Computed values

Within r2SCAN, Ac2S5Sn [Pbam] is found to have an average net Bader charge per Ac atom of 2.08 e, an average net Bader charge per Sn atom of 1.63 e and an average net Bader charge per S atom of -1.16 e.